DFT results

Formula  Symmetry  Case  Functional  Remark  Result
dimerized Si0.5Ge0.5(100)-(2×1) with all dimer atoms singly capped by fluorine  -  etch step F2(g) → F (on a further Si) + F (on the site's own Si and its neighbour Ge), with the surface's Si-Ge parted (the first reaction of F2 near the Si-Si back bond of (*Ge)(*GeF)(*Si)SiF), at a site with one Si that starts bonded to F at 1.59, Si at 2.35, Ge at 2.39 and Ge at 2.47 Å, 1.22 nm² cell  HSE06-D3(BJ)//r2SCAN+rVV10  its k-points omit Γ, so the gap may be too wide; one random arrangement of the alloy; the saddle may be that of another motion  calculated thin-slab band gap including surface states at the transition state 1.82 eV
theta-Al2O3  C2/m  W migration by the interstitial mechanism, path: the lowest for long-range travel along one line, charge +2  HSE06 hybrid DFT  not checked against measurements  activation energy for migration 1.18 eV
amorphous In-Zn oxide (In:Zn = 1:5)  -  Zn atom (bonded to 4 O at 1.94 to 2.06 Å) (the higher in coupling of 2 such), defect-free, quenched sample 2  r2SCAN with semicore states  such values missed their lab check; a learned potential made the glass  ⁶⁷Zn C_Q 20.8 MHz
amorphous oxide with a metal composition of In:Ga:Zn = 1:3:2  -  12 In atoms, defect-free, melt-quenched sample 4  r2SCAN meta-GGA  not checked against measurements; a learned potential made the glass  initial-state ΔBE(In 1s), avg. of the 7 atoms bonded to 5 O vs. avg. of all In 0.01 eV; initial-state ΔBE(In 1s), avg. of the 5 atoms bonded to 6 O vs. avg. of all In -0.01 eV
CH2CCHC on the Ni/Si-terminated (111) surface of NiSi  -  -  optB88-vdW//rev-vdW-DF2  the same calculation in rev-vdW-DF2 missed its lab check  energy of formation from CH4(g) and H2(g) 4.57 eV
vacant O site in amorphous In–Zn oxide (In:Zn = 1:1)  -  averaged over sites  HISS  a learned potential made the glass; not checked against measurements  minimum activation energy for a single vacancy jump, charge state +2 0.60 eV
Co  P63/mmc, #194  (0001) cleavage through a layer of interstitial H, Γ_H = 6.37 nm⁻² (1 per 3 primitive 2D cells), cell charge q = 0, cleaved between atomic planes spaced by 1.98 Å  r2SCAN on rescaled PBEsol geometries  not checked against measurements  energy per unit cross-sectional area to cleave into two relaxed surfaces 3.65 J/m^2
amorphous HfO2  -  one H2O molecule, at one cell's lowest site, centred 2.08 Å from the nearest atom of the undisturbed glass, closest contact H to O 1.43 Å  PBE0-D3(BJ) on r2SCAN+rVV10 geometries  not checked against measurements; a learned potential made the glass; bonds of the glass change; for the intact gas, which may also react with the glass  E_sol (vs. free gas, < 0 if bound) -0.80 eV
gas-phase reaction RhI → Rh + I  -  -  a collision-limit estimate on r2SCAN-D4//PBE0-D3(BJ)  not checked against measurements; spin-orbit coupling is treated only roughly; a ground state's spin is unsure; the program warned about an electronic state  upper-bound log10 k(p→∞) at 200 °C, with k in s⁻¹ -18.2; upper-bound log10 k(p→∞) at 300 °C, with k in s⁻¹ -12.5; upper-bound log10 k(p→∞) at 400 °C, with k in s⁻¹ -8.5
nickel zinc germanide (Ni2ZnGe)  Fm-3m, #225  -  LAK  not checked against measurements  ballistic conductance per unit area across the (001) plane 1.05 ×10¹⁵ S/m²; ballistic conductance per unit area across the (110) plane 1.04 ×10¹⁵ S/m²; ballistic conductance per unit area across the (111) plane 1.05 ×10¹⁵ S/m²; orientation-averaged ballistic conductance per unit area 1.04 ×10¹⁵ S/m²
alpha-AlF3  -  Mo interstitial defect  HSE06 hybrid DFT  a lower state may be missing; a charge may not be stable; this method missed its lab check  lower limit of the stable charge states -3 e
P at the hcp Ru Σ13 (31-40)[0001] symmetric tilt boundary  -  A = 0.83 nm² per solute  r2SCAN meta-GGA  this method missed its lab check  ΔE_seg for the most stable segregation site, bulk Ru substitutional reference (negative = attractive) -2.24 eV
La-Ni compound LaNi  Cmcm, #63  r2SCAN cell and atomic positions, with b > c > a  r2SCAN + Boltzmann transport with a constant mean free path  not checked against measurements  three-axis average of the transverse orbital MR at a field-mean free path product of 100 T nm 1.5 %; three-axis average of the transverse orbital MR at a field-mean free path product of 1000 T nm 30 %; relative resistivity change from orbital motion in a longitudinal magnetic field, averaged over three axes at Bℓ = 100 T nm 0.99 %; relative resistivity change from orbital motion in a longitudinal magnetic field, averaged over three axes at Bℓ = 1000 T nm 19 %
Ta  Im-3m, #229  N atoms dispersed at random in the lattice interstices, defect-to-lattice-site ratio 6.0:100  r2SCAN on PBEsol geometries  -  density of states at the Fermi level 0.98 states/(eV atom)
gas-phase dissociative ionization e⁻ + GeH3Me → GeH3⁺ + CH3 + 2 e⁻  -  -  ωB97M-V//ωB97X-D3(BJ)  not checked against measurements  thermodynamic threshold energy at 0 K 11.20 eV
breakup of surface-bound SiH2F into surface-bound SiHF and H fragments on (021)-oriented, Si-terminated C49 TiSi2 (crystal axes chosen so that a < c < b)  -  -  rev-vdW-DF2  the surface itself rearranges  transition-state Si–H bond length for the bond being broken 1.79 Å; transition-state imaginary-mode wavenumber with immobile slab atoms, sign dropped 251 cm-1; total net Bader charge of the adsorbed species in the TS geometry -0.51 e; change in forward activation energy on including zero-point energy -0.09 eV